With r2SCAN+SOC, we obtain for SrSc2SnO6 in R3 (at 4 GPa) a V/N of 12.6 Å³/atom.
With SevenNet-0 (machine-learned potential), we obtain for monoclinic Zn2Cd2SSe2Te in Cm a V/N of 27.0 Å³/atom.
Calculations on orthorhombic InGaSe2 in Pmn21 with DFT-PBEsol yield a V/N of 23.8 Å³/atom.
Calculations on Ti4PtLi in P4/mmm with DFT-HSE06 (remark: doubtful: it relaxed to a cell whose proportions differ from the given one's by over 8%) yield a V/N of 16.6 Å³/atom.
With DFT-r2SCAN, we obtain for tetragonal SrFeCoSi2 in I-4m2 (ε_biax = +1.5% in the (001) plane) a V/N of 17.0 Å³/atom.
With DFT-r2SCAN, we obtain for tetragonal LaNaOSe in P4/nmm a V/N of 21.3 Å³/atom.
Calculations on monoclinic InAlO3 in P21/m with DFT-PBEsol yield a V/N of 12.6 Å³/atom.
With HSE06+D3(BJ), we obtain for W2SnS3Se3 in Cm a V/N of 19.6 Å³/atom.